Compound & Symmetry & Case & Method & Remark & Result \\
\hline
Mo2N & I41/amd & Ag interstitial (Ag(i)) & PBEsol on r2SCAN geometries & not checked against measurements; the host's order may not be its lowest; the perfect host can distort, which makes this less sure; a lower, rearranged form of the interstitial may be missing & Ag defect formation energy (reference: elemental bulk Ag) 5.75 eV \\
Hf(NMe2)4 on the clean Mo(110) surface & - & undissociated, 0.89 molecules/nm² & r2SCAN+rVV10 & - & surface distortion energy 0.39 eV; adsorbate distortion energy 1.46 eV; interaction energy between the deformed adsorbate and the deformed surface -5.52 eV; nonlocal correlation contribution to the adsorption energy (dispersion) -1.36 eV \\
conversion of adsorbed TiF2 and adsorbed hydrogen into adsorbed TiF and adsorbed HF on N/Ti-terminated TiN(100) & - & - & harmonic transition-state theory on r2SCAN+rVV10//rev-vdW-DF2 & the same calculation in rev-vdW-DF2 missed its lab check on barriers; freeing the products takes more than this barrier; a reactant or product has no intact minimum & log10 of the forward reaction rate per site in s⁻¹ at unit coverages and 200 °C -17.5; log10 of the forward reaction rate per site in s⁻¹ at unit coverages and 300 °C -12.1; log10 of the forward reaction rate per site in s⁻¹ at unit coverages and 400 °C -8.3 \\
amorphous mixed oxide of indium, gallium and zinc in the atomic proportions 3:2:1 & - & O atom (neighbours In at 2.08 Å (which has 4 O), In at 2.10 Å (6 O), In at 2.11 Å (5 O), In at 2.23 Å (6 O); 2.82 Å from the defect) at an O vacancy (charge +2; the missing O was bonded to 4 In; nearest metals In at 2.4 Å, In at 2.6 Å, In at 2.6 Å, In at 2.7 Å and Ga at 3.8 Å) & HSE06 on r2SCAN geometries & such values missed their lab check; a learned potential made the glass & ¹⁷O C_Q 2.11 MHz; quadrupolar asymmetry 0.75 \\
gas-phase reaction GeCl3(NSi2H6) → GeCl3 + NSi2H6 & - & NSi2H6: disilylamido & r2SCAN-D4//PBE0-D3(BJ) & not checked against measurements & bond dissociation enthalpy (BDE) at 298 K 340.0 kJ/mol \\
gas-phase ligand exchange between NbF5 and Al(CH3)3 to form Nb(CH3)F4 and Al(CH3)2F & - & - & PBE0-D3(BJ)//ωB97X-D3(BJ) & not checked against measurements & relative enthalpy ΔH of the singlet TS in step 2 of 2 at 298 K (separated reactants as zero) -72.3 kJ/mol \\
adatom of O on free-standing puckered monolayer GeS & - & - & dielectric-dependent range-separated hybrid r2SCAN & one charge is never the lowest in HSE06 (negative U); an unsure charge correction; such values missed their lab check & (1-/2-) defect level above the top of the valence band 2.40 eV; (1-/2-) defect level below the bottom of the conduction band 1.06 eV; CTL (-1/-2) w.r.t. vacuum -3.74 eV \\
gaseous TiCl2Br⁻ & - & triplet, anion of: bromodichlorotitanium & ωB97X-D3(BJ) & - & energy of zero-point vibrations 0.074 eV \\